compound; method; remark; transition-state B–Br bond length for the bond being broken [Å]; TS imaginary mode frequency with a frozen slab (absolute value) [1/cm]; transition-state net Bader charge of the adsorbate [e]; ZPE correction to the forward barrier [eV]
the reaction BBr3* → BBr2* + Br* on W(110); rev-vdW-DF2; the saddle is mainly another motion than the bond's breaking; 1.89; 25; -0.09; -0.01